Computed values

Compound & System & Method & Remark & Result \\
\hline
the gas-phase dissociative ionization e⁻ + CdF2 → CdF + F⁺ + 2 e⁻ & - & CCSD(T)//ωB97X-D3(BJ) & not checked against measurements & thermochemical threshold energy at 0 K 21.76 eV \\
bare beta-Ga$_2$O$_3$(010) & reaction Ga* + 3 HCl(g) + 2 pyridine(g) → Ga vacancy holding 3 H + GaCl3(py)2(g) (py = pyridine) at a top Ga atom (originally bonded to 3 O), 1.37 nm² surface cell & rev-vdW-DF2//r²SCAN+rVV10 & not checked against measurements; the surface is metastable, as it has a lower form & overall reaction energy per atom removed -5.64 eV \\
dissociative attachment process e + LaOCl → Cl⁻ + LaO in the gas phase & - & CCSD(T)//ωB97X-D3(BJ) & not checked against measurements & thermochemical threshold energy at 0 K 1.27 eV \\
single gas-phase pair of neutral Li and Re atoms & lowest potential curve found, separated-atom asymptote set to zero & scalar-relativistic MP2 & not checked against measurements; lacks spin-orbit coupling, which matters here & interaction energy (1.3 Å apart) 8.322 eV; interaction energy (1.4 Å apart) 6.095 eV; interaction energy (1.5 Å apart) 4.700 eV; interaction energy (1.6 Å apart) 3.536 eV; interaction energy (1.8 Å apart) 1.838 eV; interaction energy (2 Å apart) 0.748 eV \\
HfF$_4$ + Zn(C$_2$H$_5$)$_2$ → Hf(C$_2$H$_5$)F$_3$ + Zn(C$_2$H$_5$)F (gas-phase ligand exchange) & - & collision-limit rate theory on ωB97M-V//ωB97X-D3(BJ) & not checked against measurements; no saddle was found, and the real rate may be far lower & log10 of an upper bound on the reaction probability per collision (100 °C, high-pressure limit) -12.8; log10 of an upper bound on the reaction probability per collision (200 °C, high-pressure limit) -9.9; log10 of an upper bound on the reaction probability per collision (300 °C, high-pressure limit) -8.0; log10 of an upper bound on the reaction probability per collision (400 °C, high-pressure limit) -6.7 \\
gas-phase reaction MgF2 + H2O → MgF(OH) + HF & - & PBE0-D3(BJ) & not checked against measurements & reaction enthalpy at 298 K 56.8 kJ/mol; reaction entropy at 298 K and 1 bar 13 J/(mol K) \\
the reactant complex of the gas-phase oxygen transfer Ir(MeCp) + N2O → IrO(MeCp) + N2 & triplet & ωB97X-D3(BJ) & - & entropy at 298 K and 1 bar relative to the separated reactants -149.4 J/(mol K); Ir-N distance (shorter additional bond between the two reactants) 1.84 Å; Ir-N Mayer bond order (shorter additional bond between the two reactants) 1.31; Ir-N distance (longer additional bond between the two reactants) 3.03 Å; Ir-N Mayer bond order (longer additional bond between the two reactants) 0.13; total Hirshfeld charge on the first reactant's atoms 0.22 e \\
rhombohedral barium titanate & strontium atom occupying a titanium lattice site (Sr$_\text{Ti}$) & HSE & - & zero phonon line (electron capture at charge -1) 3.61 eV; relaxation energy (electron capture at charge -1) 1.46 eV; mean phonon energy (electron capture at charge -1) 53 meV; lower bound on the Huang Rhys factor (electron capture at charge -1) 27.4; classical barrier to nonradiative capture (electron capture at charge -1) 0.79 eV; emission peak if radiative (electron capture at charge -1) 2.14 eV \\